Computed values

| Crystal | Space group | Method | Remark | Result |
|---|---|---|---|---|
| K2SeS5 | P1, triclinic | HSE | - | computed least direct gap 2.33 eV; computed band gap with spin-orbit coupling 2.12 eV |
| C13H15N3O3 | Cc, monoclinic | HSE | - | computed least direct gap 4.29 eV; computed band gap with spin-orbit coupling 4.28 eV |
| Fe4O21As3 | Cmm2, orthorhombic | r²SCAN+U | - | computed least direct gap 1.18 eV |
| BaBiZnF7 | P21/c | HSE | - | computed least direct gap 6.78 eV; computed band gap with spin-orbit coupling 5.83 eV; computed least direct gap with spin-orbit coupling 5.83 eV |
| Tl3As2F9 | P-3m1, trigonal | HSE | - | computed least direct gap 4.36 eV; computed band gap with spin-orbit coupling 3.29 eV; computed least direct gap with spin-orbit coupling 3.76 eV |
| NiPbLi2O4 | Imma, orthorhombic | r²SCAN+U | - | computed least direct gap 1.37 eV; computed band gap with spin-orbit coupling 1.39 eV |
| Mg2SnSiAs4 | I-4 | HSE | - | computed least direct gap 1.89 eV; computed band gap with spin-orbit coupling 1.81 eV; computed least direct gap with spin-orbit coupling 1.81 eV |
| NaRbSiS3 | P-1, triclinic | HSE | - | computed least direct gap 4.25 eV; computed band gap with spin-orbit coupling 4.16 eV |
| C6H9ClN2O2 | C2/c, monoclinic | r²SCAN+rVV10 | - | computed least direct gap 4.48 eV |
| Am2CN2Cl2 | C2/m, monoclinic | HSE | - | computed least direct gap 2.02 eV |
| C6H5AgN2O2S | P2_1/c, monoclinic | r²SCAN+rVV10 | - | computed least direct gap 2.60 eV |
| Tm5(BO3)2F9 | C2/c | HSE | 4f levels left out | computed least direct gap 8.14 eV |
| Nd2V2O4(SeO3)4·H2O | C2/c, monoclinic | HSE | 4f levels left out | computed least direct gap 3.40 eV |
| PuSr3O6 | R-3, rhombohedral | r²SCAN | - | computed least direct gap 0.96 eV; computed band gap with spin-orbit coupling 0.87 eV |
| N2H8TcCl6 | Fm-3m, cubic | HSE | - | computed least direct gap 3.24 eV |
| C12H10Cl2N2O4Pd | P-1, triclinic | HSE | - | computed least direct gap 2.83 eV; computed band gap with spin-orbit coupling 2.71 eV |
| ScSbO3 | R3m, rhombohedral | HSE | - | computed least direct gap 4.75 eV; computed band gap with spin-orbit coupling 4.66 eV; computed least direct gap with spin-orbit coupling 4.73 eV |
| MnRb4Br7 | C2/m, monoclinic | HSE | - | computed least direct gap 1.34 eV |
| CdLiFrTe2 | I-4m2, tetragonal | HSE | - | computed least direct gap 2.26 eV; computed band gap with spin-orbit coupling 1.94 eV; computed least direct gap with spin-orbit coupling 1.94 eV |
| USr2Li3Se6 | C2/m, monoclinic | HSE | - | computed least direct gap 2.23 eV |
| KScCr2O8 | P-3m1 | r²SCAN | - | computed least direct gap 2.64 eV |
| RuScYO6 | P-31c, trigonal | HSE | - | computed least direct gap 0.48 eV |
| GaCuLaSrO5 | Cm, monoclinic | r²SCAN+U | - | computed least direct gap 2.03 eV |
| NpHgAgCl6 | P312, trigonal | HSE | - | computed least direct gap 1.63 eV |